{"formula": "YIn6GaN8", "sg": "P-42m", "case": "neutral N monovacancy (VN) (next to 3 In and 1 Y), 32 atoms per supercell", "xc": "r2SCAN meta-GGA", "remark": "doubtful: the moment doesn't fit the electron count, so bands are partly filled on this k-mesh", "cell spin magnetic moment [μB]": 0.556, "maximum atom-resolved spin moment [μB]": 0.056}
{"formula": "Na2CN2", "sg": "C2/m", "case": "(100) surface, 7.1 Å film", "xc": "DFT (PBEsol)", "IP [eV]": 4.02}
{"formula": "LaAlWO6", "sg": "P312", "xc": "DFT-LDA", "calculated lowest direct band-gap energy E_dir [eV]": 3.017}
{"formula": "Mg6SiO8", "sg": "Fm-3m", "case": "Mg-site Au (AuMg), on 1 of 12 sublattice sites", "xc": "HSE06 hybrid DFT", "remark": "doubtful: the run may have ended in a false, metastable or unconverged electronic or spin state", "calculated largest energy gap near the Fermi level [eV]": 2.225, "calculated HOMO-LUMO energy gap ΔEHL [eV]": 0.000, "cell spin magnetic moment [μB]": 0.000, "maximum atom-resolved spin moment [μB]": 0.000}
{"formula": "MoPt9In2", "sg": "P4/mmm", "xc": "OFR2", "density of states within about 0.4 eV of the Fermi energy [states/eV per atom]": 0.624}
{"formula": "Ti4Ru5Si", "sg": "P4/mmm", "xc": "PET-OMAD-S (machine-learned potential)", "volume [Å³/atom]": 13.7}
{"formula": "B5As3Sb2", "sg": "C2", "case": "(100) slab, 7.8 Å thick layer", "xc": "DFT-LDA", "remark": "doubtful: it includes the strain energy of another functional's geometry", "γ_surf [J/m^2]": 1.77}
{"formula": "gadolinium tantalate", "sg": "P2/c", "case": "O-site Si (SiO) (4-fold site), on 1 of 16 sublattice sites", "xc": "HSE06 hybrid DFT", "calculated HOMO-LUMO energy gap ΔEHL [eV]": 1.696, "cell spin magnetic moment [μB]": 28, "maximum atom-resolved spin moment [μB]": 6.943}
{"formula": "YTiF6", "sg": "Fm-3m", "case": "(001) slab, 12.4 Å thick layer", "xc": "HSE06 hybrid DFT", "remark": "doubtful", "calculated electronic band gap [eV]": 1.84}
{"formula": "ScHfPt6", "sg": "P4/mmm", "case": "neutral Hf vacancy, 32-atom cell", "xc": "HSE06 hybrid DFT", "density of states within about 0.4 eV of the Fermi energy [states/eV per atom]": 0.513}
{"formula": "Zr4AsSeS4", "sg": "Cm", "xc": "TM", "remark": "doubtful: it includes the strain energy of another functional's geometry", "mixing enthalpy with respect to C2/m Zr4AsSe5 and C2/m Zr4AsS5 [meV/atom]": -5.781}
{"formula": "FrGaSSe", "sg": "P-1", "case": "(100) slab, 11.1 Å thick layer", "xc": "DFT (PBEsol)", "IP [eV]": 5.20}
{"formula": "indium monotelluride", "sg": "R-3m", "case": "free-standing 2D crystal, thickness of 2 layers", "xc": "r2SCAN+D4+SOC", "electron affinity [eV]": 3.95}
{"formula": "Ta2PdAl3", "sg": "P63/mmc", "case": "(10-10) surface, 4.5 Å film", "xc": "PET-OMAD-S (machine-learned potential)", "γ_surf [J/m^2]": 2.19}
{"formula": "ordered MoGe0.5Si1.5", "sg": "P4mm", "case": "Ge-site Ga (GaGe), on 1 of 4 sublattice sites", "xc": "TPSS", "density of states within about 0.4 eV of the Fermi energy [states/eV per atom]": 0.223}
{"formula": "TiV5Sn2", "sg": "P-4m2", "xc": "r2SCAN meta-GGA", "lattice parameter a [Å]": 5.021, "c-axis lattice parameter [Å]": 4.906}
{"formula": "Sc2NbVO8", "sg": "Amm2", "xc": "DFT (PBEsol)", "ΔEf [eV per atom]": -3.00}
{"formula": "Sr3Au4Cu2", "sg": "C2/m", "case": "(001) slab, 8.4 Å thick layer", "xc": "HSE06 hybrid DFT", "calculated electronic band gap [eV]": 0.00}
{"formula": "Li3UO4", "sg": "I4/mmm", "case": "(100) slab, 4.4 Å thick layer", "xc": "PBEsol+U", "net magnetic moment μ [μ_B/atom]": 0.12}
{"formula": "Hf2ZrIr9", "sg": "P4/mmm", "xc": "PET-OMat-S (machine-learned potential)", "Voigt–Reuss–Hill shear modulus [GPa]": 155.9, "Young's modulus (Voigt–Reuss–Hill average) [GPa]": 391.8, "c11 [GPa]": 410.3, "c12 [GPa]": 196.0, "c13 [GPa]": 196.5, "c33 [GPa]": 411.3}
{"formula": "CoPtNi2Al4", "sg": "I4/mmm", "case": "neutral Pt antisite on the Ni site (PtNi), 32-atom supercell, elemental reference states", "xc": "SCAN+rVV10", "remark": "doubtful: it includes the strain energy of another functional's geometry", "energy of formation [eV]": -1.11}
{"formula": "Sr3Mg3Sn2O", "sg": "P1", "xc": "vdW-DF-cx", "remark": "doubtful: it includes the strain energy of another functional's geometry", "ΔEf [eV per atom]": -0.92}
{"formula": "HfTa2N", "sg": "P4/nmm", "case": "(100) slab, 9.8 Å thick layer", "xc": "HSE06 hybrid DFT", "remark": "doubtful: it includes the strain energy of another functional's geometry", "γ_surf [J/m^2]": 2.66}
{"formula": "ordered Sn0.4Si0.6", "sg": "I-4m2", "case": "neutral Sn antisite on the Si site (SnSi) (site 1 of 3), 30 atoms per supercell", "xc": "AM05", "calculated HOMO-LUMO energy gap ΔEHL [eV]": 0.035}
{"formula": "ScSi2TaO8", "sg": "I-4", "case": "neutral O monovacancy (VO) (site 2 of 2), 24-atom supercell, elemental reference states", "xc": "WC", "remark": "doubtful: it includes the strain energy of another functional's geometry", "energy of formation [eV]": 5.50}
{"formula": "LaY2In3Te6", "sg": "C2/m", "case": "Te-site Cl (ClTe) (site 2 of 2), on 1 of 18 sublattice sites", "xc": "r2SCAN meta-GGA", "lattice parameter a [Å]": 7.718, "b [Å]": 13.36, "c-axis lattice parameter [Å]": 8.520, "average bond length at the dopant site (6 nearest neighbors) [Å]": 3.395, "ΔV_atom/V_atom [%]": -1.045}
{"formula": "Pd2Au5Ag2", "sg": "C2/m", "xc": "DFT (PBEsol)", "remark": "without LO-TO splitting", "highest phonon wavenumber at q = 0 (without LO–TO splitting) [cm⁻¹]": 175}
{"formula": "AlPSiS", "case": "neutral S antisite on the P site (SP) in a sheet, 48 atoms per supercell", "xc": "WC", "remark": "doubtful: the cell's symmetry or starting geometry may have kept it from a lower structure", "cell spin magnetic moment [μB]": 0.500, "maximum atom-resolved spin moment [μB]": 0.042}
{"formula": "Fe4Rh4Ni5", "sg": "P-1", "case": "neutral Ni antisite on the Fe site (NiFe), 26 atoms per supercell", "xc": "DFT (PBEsol)", "density of states within about 0.4 eV of the Fermi energy [states/eV per atom]": 1.200, "spin polarization P close to the Fermi level [%]": -13.76, "cell spin magnetic moment [μB]": 29.23, "maximum atom-resolved spin moment [μB]": 2.794}
{"formula": "ZrPt6Ag", "sg": "P4/mmm", "case": "neutral Pt monovacancy (VPt) (next to 4 Ag and 8 Pt), 32 atoms per supercell", "xc": "HSE06 hybrid DFT", "density of states within about 0.4 eV of the Fermi energy [states/eV per atom]": 0.612}
{"formula": "Li2CuAsS4", "sg": "I-42m", "case": "S-site Cl (ClS), on 1 of 20 sublattice sites", "xc": "DFT (PBEsol)", "substitutional energy [eV]": -0.60}
{"formula": "ordered In0.5Al0.5S0.25Se0.75", "sg": "Pm", "xc": "mTASK", "directionally averaged hole effective mass (harmonic mean) [mₑ]": 0.553}